| Formula | Case | Method | d_Ru-H [angstrom] | Shortest Ru-Ru bond distance [angstrom] | Longest Ru–Ru bond length [angstrom] |
|---|---|---|---|---|---|
| O-precovered Ru(0001) (0.25 ML, hcp sites, 2×2) | surface Ru atom (bonded to H and 9 Ru; 1.2 Å below the adsorbate-free surface's top heavy atom) beside intact adsorbed 2,2,6,6-tetramethyl-3,5-heptanedione (enol), surface concentration Γ = 0.57 nm⁻² | r2SCAN+rVV10 | 2.04 | 2.56 | 2.73 |